DFT results

Formula; Symmetry; Theory; Atomic volume [Å3/atom]
In2AlPAs2; P3m1; PET-OMAD-S (machine-learned potential); 25.5
NbVO4; Cmmm; CHGNet 0.3.0 (machine-learned potential); 11.6